Simulation summary

r²SCAN on r²SCAN+rVV10 geometries run on freestanding (111)-oriented ZrO₂ thin film 6 cation layers thick, cut from the ferroelectric orthorhombic Pca2_1 phase, polar direction c, 1×2 lateral cell, positive face capped with 2 OH⁻ and negative face with 2 H⁺, 2 Y atoms on the Zr sublattice and 1 vacant O site per 92 Å² cell, dopants confined to the outermost cation layer of the negative-polarity face (remark: the same calculation in r2SCAN+rVV10 missed its lab check; includes a lasting rearrangement of the host) finished: E_seg(Y) relative to the slab's central layers (negative means segregation is preferred) = -1.111 eV per Y